With PBEsol ΔSCF on HSE06 geometries, we obtain for an O atom (bonded to 2 Hf at 1.90 to 2.03 Å with an angle of 127°; 4.1 Å from the defect's centre; 2.4 Å into the amorphous HfO2 from the interface) at an O vacancy (charge +1; spin moment 1 μB; 3.2 Å into the amorphous HfO2 from the interface) in a stack of HfO2 on Si(001) (remark: atoms' shifts narrowly missed their lab check; one small model of the interface) an O 1s ΔBE, final-state part (with defect minus without, same atom) of -0.10 eV.

Calculations on a surface O atom (bonded to H and Zn, and to Zn of the adsorbate; 0.6 Å above the adsorbate-free surface's top heavy atom) beside the adsorbed product of the step O-ZnEt* + N2O → O-Zn(OEt)* + N2 (earlier: ZnEt2 binds at O-H and loses Et as C2H6) on hydroxylated (0001) slab of wurtzite ZnO (bridging OH: 5.6 nm⁻²) (adsorbed at a surface density of 0.92 × 10¹⁴ per cm²) with r²SCAN ΔSCF on r²SCAN+rVV10 geometries (remark: its lab check passed, but had no case like this; the slab has an unscreened polarization field; the product may have lower forms) yield a final-state (screening) contribution to the O 1s binding energy shift from the substrate line of 1.23 eV.

With r²SCAN ΔSCF on r²SCAN+rVV10 geometries, we obtain for a surface O atom (bonded to H and 2 Al, and to Ga of the adsorbate; donating 2 H bonds to O; 0.1 Å above the adsorbate-free surface's top heavy atom) beside the adsorbed product of the step O-H* + GaMe3 → O-GaMe2* + CH4 on hydroxylated α-Al2O3(0001), with 15.3 bridging OH per nm² (coverage 0.73 per nm²) (remark: its lab check passed, but had no case like this; the product may have lower forms) a final-state (screening) contribution to the O 1s binding energy shift from the substrate line of 0.44 eV.